Calculated properties

## Sr2GaTaO6 (P4/mbm)
DFT-HSE06 results
calculated band gap: 3.18 eV

## Pt2In3 (P-3m1, trigonal)
r2SCAN+rVV10 results
net moment: 0.00 μB/atom

## Zr2VAl3 (R-3m, rhombohedral), (11-23)-oriented surface
DFT-PBEsol results
surface energy: 1.96 J/m2

## AgSbSe (Pnma, orthorhombic)
DFT-r2SCAN results
remark: no self-trapped carrier was found
hole self-trapping energy: 0.00 eV

## Fe7Ga (Im-3m)
DFT-r2SCAN results
density: 8.04 g/cm³
energy above competing phases: -5 meV/atom
cohesive energy: 4.51 eV/atom
states at Fermi level: 0.39 per eV per atom

## La5Bi2Sb2 (C2/m, monoclinic)
r2SCAN+rVV10 results
bulk modulus: 45 GPa

## CaZnO2 (Pnma, orthorhombic)
the study of doping limits (r2SCAN, against HSE06's band edges) results
n-type doping limit below the conduction-band bottom: 0.26 eV
p-type doping limit above the valence-band top: 0.67 eV

## HfPd5Ge (P4/mmm), (001) surface
RPA, on RPBE's structures results
adsorption energy of H in the RPA: -0.35 eV
adsorption energy of CO in the RPA: -0.57 eV
adsorption energy of H less that of CO in the RPA: 0.22 eV